According to HSE06, LiAuSn (P6<sub>3</sub>/mmc) (r2SCAN-relaxed structure) has a ρλ along the a axis at constant λ of 15.6 ×10⁻¹⁶ Ω m², a ρλ along the c axis at constant λ of 10.5 ×10⁻¹⁶ Ω m² and a ρλ product (constant mean free path, from the direction-averaged conductivity) of 13.4 ×10⁻¹⁶ Ω m². According to rev-vdW-DF2, RuO<sub>4</sub> on an otherwise clean Ta(110) surface (coverage 0.81 per nm², reacted: split into RuO (on Ta) and 3 × O (on Ta), 3 Ru-O bonds opened) has a shortest Ru(adsorbate)-Ta(surface) bond length of 2.38 angstrom. At the ωB97M-V//ωB97X-D3(BJ) level, the gas-phase dissociation GaF3(thf)⁻ (in loosely held pieces) → GaF2(thf) + F⁻ (thf: tetrahydrofuran) (remark: not checked against measurements) shows a ΔE of dissociation at 0 K of 3.03 eV. At the ωB97M-V//r2SCAN+rVV10 level, an inhibitor layer of butylamine (bound by BuNH2 + OH* → C4H10N* + H2O) on amorphous HfO2 with 6.7 OH per nm² (1.19 nm² cell) (remark: r2SCAN+rVV10 missed its lab check on layers' densities and losses; one patch of a glass that a learned potential made) shows a reaction energy per newly adsorbed molecule as the surface density rises from 0 to 0.8 molecules/nm² of 0.29 eV, a reaction energy per newly adsorbed molecule as the surface density rises from 0.8 to 1.7 molecules/nm² of 0.32 eV, a reaction energy per newly adsorbed molecule as the surface density rises from 1.7 to 2.5 molecules/nm² of 0.22 eV and a reaction energy per newly adsorbed molecule as the surface density rises from 2.5 to 3.3 molecules/nm² of 0.36 eV.